Simulation summary

## isolated slab with 6 metal-atom layers built from bulk ferroelectric Pca21 Hf₀.₅Zr₀.₅O₂ in the (001) orientation, P ∥ c, alternating Hf/Zr planes, 1 × (NH₂⁻ on the P+ face, H⁺ on the P− face) adsorbed per 26 Å²
PBEsol on r2SCAN+rVV10 geometries results
remark: not checked against measurements; sensitive to the arrangement of H
E_vac at the face with positive polarisation charge referenced to E_vac at the face with negative polarisation charge: -1.20 eV

## isolated slab with 6 metal-atom layers built from bulk ferroelectric Pca21 HfO₂ in the (001) orientation, c-axis polarization, per 26 Å² cell: 1 extra Cl⁻ on the positive side, 1 extra H⁺ on the negative side
HSE06 on r2SCAN+rVV10 geometries results
remark: not checked against measurements; sensitive to the arrangement of H
E_vac at the face with positive polarisation charge referenced to E_vac at the face with negative polarisation charge: 0.45 eV

## isolated slab with 5 metal-atom layers built from bulk ferroelectric Pca21 ZrO₂ in the (111) orientation, polar axis: c, cell: 1x2 (92 Å²), adsorbates: OH⁻ (positive face) and H⁺ (negative face), pairs per cell: 1
PBEsol on r2SCAN+rVV10 geometries results
remark: not checked against measurements; sensitive to the arrangement of H
E_vac at the face with positive polarisation charge referenced to E_vac at the face with negative polarisation charge: -0.67 eV